Simulation summary

gallium nitride [No. 186], interstitial N at the threading mixed (a+c) dislocation, slip vector 1/3⟨11-23⟩, slip plane (1-100), line sense [0001], minimum-energy core found, single defect in a cell 10.4 Å long along the line; DFT-r2SCAN; distance of its best site from the core's centre (charge +3) 2.8 Å; excess Voronoi volume of its best site in the clean core (charge +3) 8.0 %